| formula | symmetry | case | method | Bader charge on Ar [e] | V_Bader(Ar) [Å3] |
|---|---|---|---|---|---|
| Rh | Fm-3m | Ar migration by the interstitial mechanism, at the highest saddle for diffusion in three dimensions, Ar next to 7 Rh | r²SCAN | -0.19 | 11.1 |